Simulation summary

[DD-PBE0 on HSE06 geometries] ZnO, native O interstitial (O_i), charge +1, spin 1/2, about C1 symmetry, nucleus: Zn with 4 O at 1.92 to 2.10 Å, 2.1 Å from the atom with the most spin: zinc-67 nuclear quadrupole coupling constant (NQCC) = 42.6 MHz, site spin magnetisation (Voronoi-cell integration) = 0.015 electrons